crystal, symmetry, method, remark, result
Ca2In4S7O, R3m, GGA-PBEsol, doubtful, hole effective mass (harmonic mean over directions) 0.823 m_0
MgAlGaO4, Imma, MACE-MPA-0+D3(BJ) (machine-learned potential), -, "highest zone-center phonon frequency of the computed cell 710.1 1/cm; energy of mixing ΔE_mix (reference states: MgAl2O4 and MgGa2O4, both in space group Fd-3m) 8.673 meV atom⁻¹"